DFT results

When interfacial diffusion of Ru along the N-terminated Rh(111)–TiN(111) coincidence boundary (near-coincidence 16:13 cell, rotated through 13.9°, TiN layer under -0.4% and -0.4% in-plane strain) is calculated with RPBE (remark: the same calculation in r2SCAN missed its lab check; an idealized interface; not relaxed in its magnetic state), the minimum activation energy over directions, referenced to bulk diffusion is -1.58 eV and the activation energy in the easiest direction minus the bulk value, plus the segregation energy is -1.67 eV.
We ran DFT-PBEsol on ruthenium diffusion along the (001) Σ5 twist boundary in fcc Rh (remark: the same calculation in r2SCAN missed its lab check; may depend on the cell's width; not relaxed in its magnetic state) and found that its minimum activation energy over directions, referenced to bulk diffusion is -2.17 eV and its activation energy in the easiest direction minus the bulk value, plus the segregation energy is -2.24 eV.
When Pt diffusion along the coincidence interface of Cu(111) with β-Si3N4(0001) (matched at 9:1 surface cells, rotated by 0°, Si3N4 strained by -0.3% and -0.3%) is calculated with RPBE (remark: the same calculation in r2SCAN missed its lab check; an idealized interface; may depend on the cell's width), the minimum activation energy over directions, referenced to bulk diffusion is -0.21 eV and the activation energy in the easiest direction minus the bulk value, plus the segregation energy is -0.37 eV.
We ran DFT-PBEsol on Pd diffusion along the Σ7 (21-30)[0001] symmetric tilt grain boundary in hcp Ru (remark: the same calculation in r2SCAN missed its lab check; may depend on the cell's width) and found that its minimum activation energy over directions, referenced to bulk diffusion is -2.09 eV and its activation energy in the easiest direction minus the bulk value, plus the segregation energy is -2.85 eV.
When aluminum diffusion along the [001]-tilt Σ13 (510) symmetric grain boundary in bcc Mo is calculated with DFT-r2SCAN (remark: this method missed its lab check; may depend on the cell's width), the minimum activation energy over directions, referenced to bulk diffusion is -1.78 eV and the activation energy in the easiest direction minus the bulk value, plus the segregation energy is -2.08 eV.
When O diffusion along the coincidence interface of Mo(110) with Ru(0001) (domain matching at 15:16 surface unit cells, 24.7° twist, Ru carrying strains of 3% and 0.9%) is calculated with DFT-r2SCAN (remark: this method missed its lab check; an idealized interface; the path in the bulk is nearly flat, and its top is unsure), the minimum activation energy over directions, referenced to bulk diffusion is 0.81 eV and the activation energy in the easiest direction minus the bulk value, plus the segregation energy is -0.26 eV.